First-principles data

According to r²SCAN ΔSCF, the O self-interstitial neighboring Mo substituting for In in bixbyite In<sub>2</sub>O<sub>3</sub> [Ia-3] (charge +3, on the In site with 6 O at 2.13 to 2.23 Å, atom: Mo with 7 O at 1.84 to 2.10 Å, part of the defect) (remark: such values missed their lab check, which had only other elements) has an initial-state component of the Mo 3d XPS chemical shift, referenced to molybdenum substituting for indium in the +3 charge state of 0.12 eV.